Simulation summary

According to PBEsol ΔSCF on r2SCAN+rVV10 geometries, a surface Ta atom (bonded to 5 N, and to O of the adsorbate; 0.6 Å below the adsorbate-free surface's top heavy atom; one of 2 alike) beside intact adsorbed HCOOH on clean, distorted cubic TaN(100) surface (coverage 0.65 per nm²) (remark: its lab check passed, but had no case like this; the thin slab distorts; the surface is metastable, as it has a lower form; the slab is probably too thin, so it may be 0.4 eV off; its calibration, in a metal, may not carry over; at best metastable, as a reacted form is lower) has a Ta 4f7/2 core-level binding energy (CLBE, Fermi-level reference, aligned to one measured peak) of 23.71 eV.